Crystal	Space group	Case	Theory	Remark	Result
GeSiS2Se2	C2	-	PBEsol	-	transverse wave speed cT in a polycrystalline solid 2.013 km s⁻¹; Debye temperature derived from elastic moduli 228.8 K
MoPd₃ intermetallic	P6₃/mmc	-	SOGGA11	-	bulk modulus 197 GPa
Ag₂GeHgS₂SeTe	P1	-	PBEsol	-	volume per atom 25.0 A^3/atom
K2Mg2PAs	P4mm	-	PBEsol	-	ΔHf -0.67 eV atom⁻¹
Lu2SnN	R-3m	-	SevenNet-l3i5 (machine-learned potential)	-	stiffness matrix element C44 55.63 GPa; Voigt-Reuss-Hill Poisson ratio ν_VRH 0.331; longitudinal sound speed in the polycrystalline material 4.341 km s⁻¹; transverse wave speed cT in a polycrystalline solid 2.184 km s⁻¹; Debye temperature derived from elastic moduli 272.5 K
Al₂INaS₃	Cm	(001) plane strained biaxially by -2.25%, remaining dimensions unchanged	r²SCAN+rVV10	-	calculated band gap 2.89 eV
VOsSb	F-43m	-	PET-OMat-S (machine-learned potential)	-	shear modulus (VRH average) 24.98 GPa; Young's modulus (Voigt–Reuss–Hill average) 70.79 GPa; stiffness matrix element C11 190.2 GPa; stiffness matrix element C12 118.5 GPa; stiffness matrix element C44 19.54 GPa; Voigt-Reuss-Hill Poisson ratio ν_VRH 0.417
W₈Hg intermetallic	I4/mmm	ε_[001] = +2.4%, uniaxial	r2SCAN	-	lowest Γ-point phonon frequency excluding acoustic modes (imaginary reported as negative) 58.32 cm⁻¹
r-BN	R3m	-0.75% biaxial strain in the (0001) plane	r²SCAN+rVV10	-	out-of-plane strain normal to (0001) -0.057 %
ZrCuAuZn intermetallic	F4̄3m	-	PBEsol	-	volume per atom 16.0 A^3/atom
Cu2IrAg	P4/mmm	-	HSE03	doubtful	mean Fermi velocity ⟨vF⟩ 5.681 10⁵ m/s
Ca₂Ga₃Zn intermetallic	Cm	-	LDA	-	volume per atom 19.5 A^3/atom